Relaxed structures from a DFT study of these cases:
- C on N's site with added H near the interface of Si3N4 on the polar faces of GaN
- C on N's site near the interface of Si3N4 on the polar faces of GaN

They can include metastable forms and reference structures, such as a clean host or a free molecule. Learned potentials proposed many of the starting structures, and made any amorphous part.

A periodic cell (CGa75H22N145Si50), relaxed in r2SCAN:
293
Lattice="11.4786 0 0 -0.4415 11.4701 0 -0.2932 -0.2245 23.9293" pbc="T T T"
H 7.25 10.3 0.021
N 10.164 1.23 0.441
N 0.036 6.629 0.543
N 9.186 4.403 0.684
N 1.692 0.432 0.833
N 6.997 1.965 0.788
N 3.842 2.714 0.838
N 0.765 3.565 0.836
N 6.135 4.98 0.761
N 2.173 8.856 0.823
N 10.544 9.635 0.775
N 4.304 11.094 0.783
N 3.063 5.776 0.855
N 8.309 7.356 0.923
N 5.27 8.08 0.886
N 7.422 10.405 1.009
Ga 8.741 2.497 1.248
Ga 10.14 7.841 1.343
Ga 9.238 10.971 1.312
Ga 6.533 0.275 1.443
Ga 0.408 1.676 1.355
Ga 5.696 3.171 1.404
Ga 10.954 4.874 1.416
Ga 4.757 6.263 1.406
Ga 1.791 7.029 1.358
Ga 0.848 10.182 1.377
Ga 3.376 0.902 1.455
Ga 2.588 4.087 1.459
Ga 7.849 5.562 1.454
Ga 3.923 9.338 1.486
Ga 7.003 8.615 1.555
N 0.364 1.737 3.33
N 8.803 2.5 3.262
N 10.976 4.829 3.333
N 1.705 7.089 3.344
N 10.117 7.846 3.304
N 9.229 10.937 3.289
N 6.54 0.197 3.395
N 3.481 0.947 3.403
N 5.663 3.259 3.363
N 2.581 4.001 3.399
N 7.883 5.55 3.371
N 4.825 6.316 3.373
N 3.919 9.364 3.404
N 0.824 10.122 3.351
N 7.01 8.613 3.457
Ga 1.69 0.447 3.984
Ga 10.099 1.234 3.987
Ga 7.02 1.995 3.956
Ga 3.911 2.734 4.024
Ga 0.815 3.504 3.986
Ga 9.216 4.264 3.969
Ga 6.111 5.03 4.013
Ga 3.038 5.804 3.973
Ga -0.04 6.599 4.005
Ga 8.361 7.335 4.008
Ga 5.237 8.082 4.05
Ga 2.132 8.863 4.011
Ga 10.54 9.648 3.967
Ga 7.465 10.429 3.999
Ga 4.353 11.156 4.051
N 7.017 1.986 5.925
N 0.828 3.498 5.939
N 9.223 4.269 5.915
N 3.043 5.798 5.936
N 8.359 7.346 5.946
N 10.541 9.65 5.926
N 7.466 10.418 5.947
N 1.701 0.452 5.956
N 10.103 1.22 5.952
N 3.917 2.742 5.974
N 6.129 5.033 5.952
N -0.046 6.572 5.951
N 5.236 8.093 5.981
N 2.143 8.878 5.959
N 4.355 11.158 5.994
Ga 6.572 0.208 6.596
Ga 3.46 0.964 6.616
Ga 0.392 1.724 6.615
Ga 8.772 2.492 6.58
Ga 5.688 3.247 6.59
Ga 2.591 4.021 6.592
Ga 10.989 4.768 6.558
Ga 7.9 5.554 6.556
Ga 4.803 6.298 6.597
Ga 1.74 7.083 6.566
Ga 10.123 7.876 6.582
Ga 7.015 8.627 6.564
Ga 3.908 9.369 6.608
Ga 0.82 10.147 6.616
Ga 9.225 10.908 6.608
N 8.768 2.497 8.531
N 5.684 3.245 8.54
N 11.007 4.752 8.504
N 7.903 5.568 8.481
N 4.814 6.288 8.545
N 1.762 7.084 8.507
N 10.166 7.895 8.525
N 7.007 8.637 8.492
N 3.903 9.357 8.548
N 6.558 0.197 8.557
N 3.46 0.969 8.571
N 0.403 1.715 8.588
N 2.593 4.018 8.554
N 0.831 10.146 8.593
N 9.226 10.902 8.575
Ga -0.006 6.556 9.025
Ga 9.215 4.305 9.123
Ga 8.367 7.372 9.132
Ga 5.258 8.086 9.136
Ga 10.095 1.23 9.184
Ga 7.003 1.981 9.185
Ga 3.918 2.753 9.21
Ga 0.853 3.495 9.228
Ga 6.162 5.025 9.163
Ga 3.044 5.796 9.195
Ga 2.147 8.854 9.214
Ga 7.448 10.392 9.192
Ga 4.33 11.142 9.171
Ga 1.726 0.439 9.277
Ga 10.56 9.669 9.275
N 0.093 6.425 10.954
C 8.386 7.411 11.047
N 10.07 1.289 11.123
N 9.215 4.328 11.051
N 6.164 4.986 11.116
N 3.024 5.798 11.145
H 10.665 6.862 11.125
N 5.223 8.058 11.076
N 4.273 11.096 11.11
N 6.992 1.969 11.156
N 3.916 2.761 11.166
N 0.87 3.469 11.237
N 2.13 8.827 11.179
N 7.414 10.431 11.166
N 1.748 0.428 11.259
N 10.586 9.875 11.347
Ga 6.463 0.171 11.719
Ga 8.761 2.581 11.698
Ga 10.984 4.734 11.674
Ga 7.905 5.662 11.726
Ga 4.822 6.253 11.704
Ga 6.975 8.589 11.71
Ga 3.923 9.287 11.746
Ga 5.681 3.234 11.775
Ga 1.713 7.047 11.832
Ga 3.507 0.979 11.859
Ga 0.372 1.679 11.854
Ga 2.627 4.045 11.921
Ga 9.083 11.104 11.872
Ga 9.783 8.306 11.954
Ga 0.964 10.13 12.03
H 3.767 1.133 13.445
H 0.208 1.48 13.389
N 6.091 -0.001 13.552
N 8.943 2.953 13.556
N 10.78 5.215 13.577
N 5.002 6.111 13.607
N 6.961 8.298 13.633
N 8.057 5.766 13.678
N 1.385 7.139 13.738
N 9.974 7.862 13.735
N 4.042 8.686 13.749
N 2.949 4.277 13.798
N 9.014 0.005 13.936
N 5.575 3.139 13.87
H -0.03 4.561 14.025
N 1.561 9.823 13.969
H 6.546 3.389 14.096
Si 9.137 4.573 14.097
H 4.247 9.626 14.125
Si 8.351 7.396 14.202
Si 5.475 7.618 14.21
Si -0.228 6.844 14.277
H 0.437 2.661 14.446
Si 4.555 4.653 14.358
Si 2.375 8.343 14.491
H 9.316 10.976 14.477
Si 5.585 1.331 14.578
Si 6.945 11.171 14.624
Si 8.822 1.72 14.721
N 0.541 3.406 15.139
N 7.244 1.373 15.286
Si 2.169 3.904 15.263
Si 0.88 10.599 15.261
N 1.505 0.806 15.512
N 10.655 10.64 15.683
N 3.357 2.733 15.848
N 9.206 4.321 15.761
N 4.643 0.454 15.908
N 10.09 1.834 15.915
N 5.669 7.646 15.922
N 8.438 7.834 15.898
N 6.577 10.172 15.937
N -0.397 6.776 16.025
N 4.702 4.828 16.091
Si 10.614 3.454 16.18
N 2.786 8.04 16.177
Si -0.117 0.799 16.291
Si 3.009 1.173 16.283
H 9.039 5.107 16.375
N 1.947 5.251 16.395
Si 7.014 8.584 16.459
Si 9.795 7.573 16.914
Si 4.355 7.924 16.915
N 1.273 10.025 16.901
Si 5.258 10.862 16.926
Si 4.529 3.335 16.982
H 6.415 2.055 17.069
Si 3.44 5.387 17.206
Si 0.497 5.743 17.161
Si -0.38 10.19 17.304
N 4.231 9.576 17.538
N 11.078 4.196 17.622
Si 2.495 9.167 17.612
N 5.686 2.354 17.723
H 6.808 6.039 17.846
N 2.581 1.345 17.931
N 10.292 8.907 17.949
N -0.157 0.308 18.01
N 9.396 6.42 18.103
N 4.048 6.692 18.11
N 6.845 0.116 18.181
N 3.486 3.995 18.199
N 7.067 8.764 18.167
H 2.036 0.604 18.344
N 0.602 6.739 18.596
H 8.736 2.132 18.659
Si 7.922 5.982 18.805
Si 2.664 2.723 18.939
Si 7.361 10.355 18.891
N 9.637 2.197 19.127
Si 10.059 3.877 19.059
Si 5.904 1.269 19.157
N 8.351 4.416 19.342
N 2.098 8.844 19.344
Si 10.354 0.677 19.428
Si 10.566 6.502 19.385
N 8.97 10.664 19.512
Si 6.495 8.118 19.732
Si 10.103 9.289 19.654
Si 4.271 6.268 19.832
Si 1.602 7.26 19.949
N 4.97 -0.075 19.957
N 1.294 3.019 19.97
N 3.811 2.291 20.119
N 10.926 4.967 20.083
N 5.424 4.894 20.168
N 2.561 5.851 20.28
N 7.495 6.854 20.257
N 9.897 7.763 20.327
N 4.887 7.915 20.282
N 6.633 9.748 20.329
N 6.396 2.465 20.373
Si 7.113 4.026 20.442
N 2.137 0.312 20.512
Si 1.123 4.645 20.619
N -0.035 9.883 20.608
Si 1.711 10.057 20.593
Si 3.77 0.733 20.799
Si 4.891 3.361 20.757
Si 4.774 9.73 20.812
N 10.984 0.929 21.14
Si 1.125 1.591 21.059
H -0.394 10.698 21.122
Si 8.691 7.367 21.479
H 0.161 8.226 21.527
N 0.703 7.362 21.567
N 3.131 9.87 21.686
Si 7.256 10.091 21.925
N 8.359 0.282 22.152
N 7.363 4.295 22.177
N 0.773 4.825 22.327
N 8.203 8.743 22.326
N 4.513 3.633 22.414
N 9.546 6.022 22.367
N 5.525 10.142 22.413
H 7.56 0.822 22.507
N 4.074 0.935 22.474
Si 9.801 1.254 22.503
N 1.673 2.295 22.54
N 10.12 3.03 22.52
H 5.494 6.116 22.561
Si -0.163 6.233 22.654
Si 8.969 4.391 22.838
Si 5.786 4.719 22.942
Si 3.427 2.402 23.048
Si 0.379 3.347 23.045
Si 4.047 10.825 22.964
H 1.94 8.63 23.73
H 10.179 9.395 23.684
H 7.961 7.288 23.842
H 5.017 7.912 23.796

A periodic cell (CGa75H22N145Si50), relaxed in r2SCAN:
293
Lattice="11.4786 0 0 -0.4415 11.4701 0 -0.2932 -0.2245 23.9293" pbc="T T T"
H 7.244 10.297 0.023
N 10.16 1.231 0.444
N 0.031 6.629 0.547
N 9.183 4.404 0.687
N 1.683 0.433 0.838
N 6.993 1.965 0.791
N 3.837 2.715 0.837
N 0.76 3.566 0.837
N 6.132 4.981 0.762
N 2.164 8.857 0.825
N 10.537 9.634 0.781
N 4.301 11.093 0.78
N 3.053 5.777 0.857
N 8.303 7.356 0.928
N 5.264 8.081 0.888
N 7.417 10.403 1.011
Ga 8.738 2.498 1.247
Ga 10.134 7.839 1.348
Ga 9.232 10.973 1.313
Ga 6.528 0.274 1.441
Ga 3.37 0.902 1.45
Ga 0.401 1.679 1.357
Ga 5.691 3.17 1.4
Ga 10.95 4.875 1.418
Ga 4.749 6.262 1.4
Ga 1.783 7.03 1.361
Ga 0.839 10.183 1.381
Ga 2.581 4.086 1.459
Ga 7.845 5.56 1.458
Ga 3.914 9.34 1.483
Ga 6.997 8.614 1.558
N 0.353 1.742 3.335
N 8.795 2.502 3.265
N 10.967 4.834 3.338
N 1.691 7.09 3.348
N 10.105 7.847 3.313
N 9.22 10.938 3.294
N 6.532 0.197 3.394
N 3.471 0.947 3.399
N 5.651 3.256 3.36
N 2.567 4.002 3.401
N 7.873 5.549 3.38
N 4.81 6.316 3.369
N 3.905 9.367 3.402
N 0.811 10.125 3.356
N 7 8.611 3.464
Ga 1.68 0.452 3.983
Ga 10.091 1.236 3.991
Ga 7.011 1.995 3.954
Ga 3.897 2.734 4.02
Ga 0.802 3.509 3.996
Ga 9.212 4.263 3.974
Ga 6.092 5.026 4.002
Ga 3.022 5.805 3.975
Ga -0.051 6.602 4.015
Ga 8.351 7.334 4.013
Ga 5.218 8.081 4.041
Ga 2.118 8.864 4.014
Ga 10.53 9.649 3.975
Ga 7.456 10.431 3.998
Ga 4.343 11.159 4.048
N 7.008 1.986 5.925
N 9.218 4.27 5.924
N 6.099 5.025 5.94
N 3.02 5.802 5.939
N 10.528 9.644 5.939
N 7.455 10.417 5.95
N 1.686 0.461 5.954
N 10.092 1.22 5.957
N 3.896 2.742 5.969
N 0.806 3.512 5.952
N -0.065 6.585 5.965
N 8.338 7.341 5.968
N 5.207 8.091 5.971
N 2.124 8.879 5.961
N 4.343 11.162 5.991
Ga 7.869 5.532 6.525
Ga 6.98 8.632 6.538
Ga 6.56 0.209 6.599
Ga 3.445 0.967 6.616
Ga 0.378 1.733 6.624
Ga 8.762 2.49 6.586
Ga 5.667 3.235 6.58
Ga 2.575 4.023 6.599
Ga 10.979 4.79 6.589
Ga 4.781 6.296 6.592
Ga 1.723 7.089 6.587
Ga 10.099 7.874 6.585
Ga 3.887 9.377 6.6
Ga 0.811 10.159 6.619
Ga 9.215 10.908 6.614
N 7.825 5.486 8.447
N 8.76 2.501 8.536
N 5.651 3.201 8.53
N 10.994 4.8 8.541
N 4.804 6.285 8.543
N 1.785 7.094 8.527
N 10.357 7.981 8.529
N 6.908 8.658 8.465
N 3.867 9.384 8.538
N 6.556 0.19 8.558
N 3.454 0.975 8.569
N 0.388 1.732 8.597
N 2.577 4.019 8.559
N 0.855 10.19 8.586
N 9.218 10.902 8.577
Ga 9.207 4.305 9.144
Ga 10.082 1.235 9.203
Ga 6.998 1.971 9.194
Ga 3.889 2.743 9.224
Ga 6.081 4.95 9.17
Ga 3.04 5.79 9.21
Ga 0.066 6.561 9.161
Ga 7.856 7.211 9.201
H 9.63 7.722 9.2
Ga 5.152 8.106 9.151
Ga 2.132 8.876 9.235
Ga 7.445 10.39 9.207
Ga 4.323 11.154 9.181
Ga 1.728 0.47 9.292
Ga 0.833 3.512 9.251
Ga 10.615 9.779 9.328
C 8.361 7.383 10.996
N 10.068 1.239 11.139
N 9.209 4.316 11.056
N 6.137 4.965 11.113
N -0.014 6.627 11.065
N 5.228 8.063 11.08
N 4.276 11.103 11.115
N 6.992 1.967 11.158
N 3.895 2.756 11.175
N 0.833 3.529 11.243
N 3.025 5.801 11.15
N 2.148 8.841 11.188
N 7.42 10.423 11.162
N 1.726 0.44 11.27
N 10.586 9.767 11.335
Ga 6.474 0.166 11.723
Ga 8.777 2.558 11.708
Ga 10.961 4.872 11.662
Ga 7.89 5.631 11.726
Ga 4.817 6.256 11.712
Ga 10.095 7.899 11.722
Ga 7.017 8.592 11.713
Ga 5.665 3.213 11.788
Ga 1.7 7.052 11.835
Ga 3.932 9.294 11.769
Ga 3.492 0.971 11.875
Ga 0.353 1.714 11.858
Ga 2.609 4.055 11.93
Ga 9.127 10.997 11.876
Ga 0.942 10.116 12.03
H 0.208 1.52 13.395
H 3.757 1.119 13.453
N 6.101 -0.005 13.554
N 8.945 2.947 13.56
N 10.793 5.199 13.592
N 5.019 6.106 13.608
N 10.009 7.824 13.634
N 6.982 8.301 13.617
N 8.074 5.771 13.661
N 2.958 4.274 13.804
N 1.412 7.124 13.752
N 4.063 8.683 13.757
N 9.028 -0.013 13.939
N 5.583 3.131 13.874
H -0.015 4.533 14.008
N 1.577 9.815 13.97
H 6.556 3.381 14.09
Si 9.147 4.571 14.095
Si 8.406 7.422 14.147
H 4.266 9.619 14.142
Si 5.503 7.613 14.206
Si -0.214 6.838 14.269
Si 4.564 4.651 14.361
H 0.452 2.655 14.457
Si 2.39 8.333 14.494
H 9.325 10.957 14.487
Si 5.605 1.325 14.586
Si 6.96 11.161 14.621
Si 8.837 1.708 14.718
N 0.557 3.395 15.157
N 7.26 1.363 15.287
Si 2.18 3.901 15.271
Si 0.899 10.593 15.261
N 1.523 0.801 15.511
N 10.674 10.637 15.685
N 9.209 4.318 15.761
N 4.658 0.451 15.912
N 10.101 1.829 15.915
N 3.371 2.732 15.853
N 5.696 7.64 15.919
N 8.477 7.859 15.86
N 6.59 10.167 15.935
N -0.381 6.783 16.022
N 4.714 4.827 16.093
Si 10.62 3.453 16.18
N 2.808 8.037 16.182
Si -0.1 0.798 16.287
Si 3.023 1.17 16.284
H 9.05 5.11 16.369
N 1.958 5.249 16.402
Si 7.044 8.58 16.445
Si 9.81 7.579 16.901
Si 4.38 7.922 16.912
N 1.293 10.025 16.905
Si 5.275 10.857 16.925
Si 4.542 3.335 16.985
H 6.427 2.054 17.069
Si 3.452 5.388 17.207
Si 0.506 5.746 17.158
Si -0.36 10.191 17.306
N 4.252 9.572 17.542
N 11.082 4.201 17.621
Si 2.515 9.162 17.61
N 5.7 2.354 17.724
H 6.814 6.038 17.842
N 2.595 1.345 17.933
N 10.309 8.908 17.949
N -0.141 0.309 18.011
N 9.401 6.428 18.093
N 4.067 6.69 18.11
N 6.86 0.113 18.179
N 3.5 3.995 18.203
N 7.091 8.759 18.159
H 2.047 0.605 18.344
N 0.61 6.739 18.596
H 8.748 2.131 18.651
Si 7.93 5.984 18.798
Si 2.672 2.725 18.939
Si 7.377 10.352 18.885
N 9.645 2.197 19.126
Si 10.066 3.879 19.055
Si 5.92 1.266 19.155
N 8.358 4.418 19.339
N 2.111 8.843 19.344
Si 10.365 0.677 19.423
Si 10.57 6.505 19.377
N 8.983 10.664 19.511
Si 6.506 8.118 19.723
Si 10.115 9.289 19.651
Si 4.28 6.269 19.831
Si 1.609 7.261 19.948
N 4.981 -0.071 19.956
N 1.298 3.021 19.968
N 3.811 2.296 20.128
N 10.929 4.97 20.083
N 5.432 4.895 20.173
N 2.569 5.853 20.281
N 7.502 6.853 20.253
N 9.903 7.763 20.325
N 4.899 7.916 20.28
N 6.643 9.747 20.323
N 6.402 2.466 20.374
Si 7.118 4.03 20.439
N 2.144 0.313 20.512
Si 1.126 4.647 20.616
N -0.025 9.881 20.608
Si 1.72 10.057 20.59
Si 3.778 0.735 20.798
Si 4.898 3.361 20.758
Si 4.784 9.73 20.807
N 10.991 0.93 21.14
Si 1.131 1.592 21.056
H -0.385 10.696 21.123
Si 8.696 7.366 21.475
H 0.168 8.228 21.529
N 0.708 7.363 21.57
N 3.141 9.87 21.683
Si 7.263 10.089 21.921
N 8.365 0.28 22.15
N 7.365 4.296 22.177
N 0.775 4.825 22.327
N 8.207 8.74 22.327
N 4.518 3.633 22.416
N 9.548 6.022 22.369
N 5.533 10.143 22.41
H 7.564 0.82 22.501
N 4.079 0.936 22.475
Si 9.804 1.255 22.5
N 1.675 2.296 22.54
N 10.12 3.03 22.523
H 5.497 6.119 22.565
Si -0.162 6.233 22.652
Si 8.97 4.392 22.839
Si 5.789 4.72 22.941
Si 3.428 2.403 23.045
Si 0.38 3.348 23.044
Si 4.053 10.824 22.959
H 1.927 8.63 23.732
H 10.169 9.391 23.689
H 7.957 7.288 23.847
H 5.014 7.915 23.797

A periodic cell (CGa75H22N145Si50), relaxed in r2SCAN:
293
Lattice="11.4786 0 0 -0.4415 11.4701 0 -0.2932 -0.2245 23.9293" pbc="T T T"
H 7.23 10.318 0.021
N 10.16 1.239 0.444
N 0.033 6.636 0.546
N 9.184 4.411 0.687
N 1.684 0.442 0.839
N 6.992 1.975 0.793
N 3.838 2.722 0.84
N 0.762 3.572 0.838
N 6.131 4.988 0.763
N 2.164 8.865 0.827
N 10.537 9.644 0.779
N 4.301 11.1 0.782
N 3.054 5.783 0.86
N 8.302 7.364 0.924
N 5.261 8.087 0.888
N 7.414 10.414 1.009
Ga 8.736 2.506 1.251
Ga 10.133 7.848 1.344
Ga 9.23 10.981 1.311
Ga 6.526 0.285 1.447
Ga 0.401 1.687 1.362
Ga 5.69 3.18 1.407
Ga 10.951 4.882 1.419
Ga 4.749 6.269 1.408
Ga 1.784 7.038 1.364
Ga 0.839 10.192 1.382
Ga 3.37 0.91 1.456
Ga 2.582 4.094 1.465
Ga 7.845 5.568 1.457
Ga 3.913 9.347 1.488
Ga 6.995 8.624 1.553
N 0.352 1.752 3.338
N 8.792 2.514 3.268
N 10.965 4.842 3.337
N 1.69 7.1 3.349
N 10.104 7.857 3.306
N 9.218 10.951 3.289
N 6.527 0.21 3.398
N 3.469 0.958 3.405
N 5.649 3.269 3.366
N 2.566 4.012 3.408
N 7.871 5.559 3.376
N 4.809 6.326 3.376
N 3.903 9.376 3.406
N 0.812 10.134 3.356
N 6.997 8.624 3.457
Ga 1.677 0.461 3.988
Ga 10.088 1.248 3.991
Ga 7.009 2.008 3.96
Ga 3.897 2.745 4.028
Ga 0.799 3.52 4.001
Ga 9.209 4.277 3.978
Ga 6.096 5.04 4.013
Ga 3.02 5.817 3.983
Ga -0.054 6.611 4.011
Ga 8.348 7.346 4.008
Ga 5.22 8.092 4.046
Ga 2.116 8.873 4.019
Ga 10.528 9.66 3.967
Ga 7.453 10.443 3.995
Ga 4.34 11.168 4.053
N 7.002 2.001 5.93
N 9.212 4.285 5.928
N 3.015 5.816 5.948
N 8.336 7.358 5.948
N 10.525 9.666 5.925
N 7.451 10.436 5.943
N 1.682 0.47 5.961
N 10.088 1.237 5.956
N 3.895 2.754 5.978
N 0.801 3.524 5.957
N 6.104 5.042 5.952
N -0.069 6.592 5.956
N 5.212 8.105 5.977
N 2.122 8.887 5.968
N 4.339 11.17 5.997
Ga 7.875 5.559 6.547
Ga 6.988 8.647 6.54
Ga 6.556 0.223 6.596
Ga 3.442 0.976 6.62
Ga 0.375 1.745 6.625
Ga 8.758 2.506 6.587
Ga 5.667 3.256 6.592
Ga 2.57 4.035 6.601
Ga 10.971 4.803 6.597
Ga 4.778 6.31 6.596
Ga 1.705 7.097 6.594
Ga 10.104 7.894 6.583
Ga 3.887 9.382 6.609
Ga 0.803 10.164 6.62
Ga 9.212 10.924 6.606
N 8.753 2.512 8.541
N 5.66 3.247 8.544
N 7.864 5.576 8.475
N 4.782 6.299 8.545
N 1.71 7.102 8.537
N 10.107 7.927 8.522
N 6.959 8.671 8.472
N 3.883 9.369 8.549
N 6.543 0.21 8.558
N 3.442 0.977 8.575
N 0.384 1.743 8.6
N 2.568 4.031 8.56
N 10.978 4.811 8.554
N 0.813 10.163 8.594
N 9.211 10.923 8.57
Ga 8.29 7.406 9.037
Ga 9.184 4.319 9.138
Ga -0.064 6.628 9.145
Ga 5.226 8.095 9.133
Ga 10.081 1.242 9.196
Ga 6.987 1.991 9.191
Ga 3.889 2.761 9.215
Ga 0.822 3.533 9.246
Ga 6.125 5.028 9.156
Ga 3.006 5.812 9.198
Ga 2.129 8.873 9.225
Ga 7.439 10.412 9.181
Ga 4.316 11.152 9.174
Ga 1.704 0.458 9.284
Ga 10.542 9.69 9.282
H 9.159 6.572 10.732
C 8.413 7.321 11.002
N 10.063 1.254 11.136
N 9.175 4.345 11.073
N 6.098 4.954 11.112
N 3.001 5.808 11.145
N -0.054 6.662 11.075
N 5.263 8.046 11.073
N 4.284 11.096 11.111
N 6.992 1.953 11.161
N 3.88 2.756 11.17
N 0.818 3.545 11.245
N 2.158 8.842 11.184
N 7.441 10.378 11.154
N 1.728 0.45 11.267
N 10.593 9.8 11.331
Ga 6.485 0.143 11.716
Ga 8.773 2.566 11.706
Ga 10.95 4.886 11.666
Ga 4.786 6.254 11.704
Ga 7.027 8.562 11.702
Ga 3.949 9.284 11.749
Ga 5.649 3.193 11.778
Ga 7.776 5.577 11.801
Ga 1.682 7.059 11.822
Ga 10.146 7.993 11.805
Ga 3.497 0.969 11.863
Ga 0.351 1.724 11.854
Ga 2.598 4.059 11.926
Ga 9.132 11.015 11.87
Ga 0.961 10.133 12.017
H 3.784 1.12 13.445
H 0.21 1.53 13.392
N 6.112 -0.018 13.549
N 8.951 2.948 13.562
N 10.798 5.202 13.602
N 5.024 6.099 13.599
N 7.001 8.275 13.595
N 8.079 5.765 13.692
N 1.415 7.126 13.75
N 10.021 7.831 13.682
N 4.075 8.677 13.744
N 2.958 4.274 13.801
N 9.035 -0.012 13.936
N 5.582 3.124 13.866
H -0.008 4.532 14.01
N 1.588 9.818 13.964
H 6.556 3.37 14.081
Si 9.162 4.564 14.108
H 4.281 9.615 14.123
Si 8.415 7.417 14.169
Si 5.51 7.605 14.197
Si -0.198 6.832 14.29
Si 4.565 4.644 14.356
H 0.457 2.652 14.459
Si 2.4 8.335 14.486
H 9.334 10.959 14.482
Si 5.601 1.315 14.574
Si 6.968 11.163 14.621
Si 8.842 1.707 14.719
N 0.561 3.392 15.16
N 7.26 1.362 15.28
Si 2.184 3.9 15.271
Si 0.906 10.59 15.259
N 1.527 0.798 15.509
N 10.681 10.632 15.684
N 3.376 2.73 15.849
N 9.218 4.311 15.773
N 4.662 0.446 15.906
N 10.106 1.824 15.915
N 5.705 7.642 15.909
N 8.478 7.854 15.874
N 6.6 10.165 15.933
N -0.373 6.776 16.035
N 4.719 4.825 16.087
Si 10.629 3.445 16.189
N 2.817 8.037 16.174
Si -0.095 0.792 16.286
Si 3.027 1.168 16.282
H 9.058 5.102 16.382
N 1.963 5.248 16.403
Si 7.047 8.58 16.453
Si 9.817 7.576 16.911
Si 4.387 7.92 16.906
N 1.301 10.021 16.902
Si 5.281 10.857 16.923
Si 4.548 3.333 16.982
H 6.431 2.051 17.066
Si 3.46 5.387 17.205
Si 0.514 5.739 17.169
Si -0.352 10.188 17.306
N 4.26 9.569 17.538
N 11.091 4.196 17.628
Si 2.523 9.16 17.61
N 5.704 2.352 17.721
H 6.822 6.038 17.844
N 2.599 1.346 17.93
N -0.135 0.306 18.01
N 10.316 8.907 17.952
N 9.408 6.425 18.1
N 4.076 6.69 18.106
N 6.863 0.113 18.178
N 3.507 3.994 18.199
N 7.093 8.76 18.163
H 2.053 0.605 18.343
N 0.617 6.737 18.602
H 8.752 2.13 18.652
Si 7.935 5.983 18.804
Si 2.679 2.725 18.937
Si 7.38 10.353 18.888
N 9.65 2.196 19.125
Si 10.07 3.877 19.062
Si 5.922 1.267 19.155
N 8.364 4.417 19.344
N 2.116 8.844 19.344
Si 10.37 0.676 19.424
Si 10.576 6.504 19.385
N 8.987 10.663 19.511
Si 6.51 8.119 19.729
Si 10.12 9.289 19.654
Si 4.287 6.27 19.831
N 4.983 -0.072 19.956
N 1.306 3.022 19.968
Si 1.616 7.262 19.953
N 3.82 2.295 20.122
N 10.935 4.969 20.087
N 5.437 4.895 20.17
N 2.577 5.854 20.281
N 7.506 6.854 20.256
N 9.908 7.764 20.328
N 4.902 7.917 20.28
N 6.646 9.749 20.326
N 6.407 2.466 20.374
Si 7.123 4.029 20.442
N 2.148 0.315 20.512
Si 1.134 4.647 20.62
N -0.02 9.884 20.608
Si 1.725 10.06 20.59
Si 3.782 0.736 20.799
Si 4.902 3.362 20.758
Si 4.787 9.732 20.81
N 10.995 0.932 21.14
Si 1.136 1.594 21.058
H -0.38 10.697 21.124
Si 8.701 7.368 21.478
H 0.175 8.23 21.529
N 0.714 7.365 21.571
N 3.144 9.874 21.683
Si 7.267 10.092 21.924
N 8.369 0.283 22.149
N 7.367 4.299 22.179
N 0.781 4.828 22.328
N 8.212 8.743 22.327
N 4.52 3.637 22.415
N 9.552 6.024 22.368
N 5.535 10.146 22.411
H 7.567 0.823 22.499
N 4.082 0.94 22.475
Si 9.807 1.259 22.502
N 1.678 2.299 22.541
N 10.124 3.034 22.521
H 5.499 6.122 22.561
Si -0.156 6.236 22.655
Si 8.973 4.396 22.841
Si 5.789 4.724 22.943
Si 3.431 2.406 23.048
Si 0.384 3.351 23.046
Si 4.055 10.829 22.963
H 1.929 8.637 23.734
H 10.172 9.402 23.687
H 7.954 7.295 23.843
H 5.006 7.919 23.798
